Calculated properties

Task: estimate the rev-vdW-DF2 result for an ordered monolayer of the amine C18H39N (R-NH2 → RNH2*, R = octadecyl) on pristine Ni(111) (packing density 5.5 molecules/nm², 2 per supercell).
Answer: no. of gauche bonds in tails 0 per cell, mean number of adsorbate–substrate bonds 1 per molecule and mean bond length between adsorbate N and surface Ni 2.06 Å